DFT results

We ran r²SCAN on N$_{4}$SiSnZn$_{2}$ [No. 82] and found that its calculated bandgap is 1.84 eV. When Au2CaSiSe2Te2 [C2] is calculated with SCAN (remark: doubtful: the cell's symmetry or starting geometry may have kept it from a lower structure), the calculated bandgap is 0.40 eV. When MgHgSi2As3P [P1] is calculated with MGGAC, the calculated bandgap is 2.01 eV. When the barium osmium oxide BaOs$_{2}$O$_{6}$ [No. 162] is calculated with optB86b-vdW, the calculated bandgap is 0.00 eV. When tin sesquiselenide [No. 166] is calculated with SCAN+rVV10, the calculated bandgap is 0.00 eV. We ran AM05 on the osmium aluminum chloride OsAlCl$_{6}$ [No. 166] (remark: not the ground state) and found that its calculated bandgap is 0.00 eV. When C$_{5}$Si$_{3}$TiW [No. 156] (-2.4% uniaxial strain along [11-20], other dimensions held) is calculated with HISS, the calculated bandgap is 0.00 eV. We ran LDA on RbPt2Se3 [R-3m] and found that its calculated bandgap is 0.83 eV.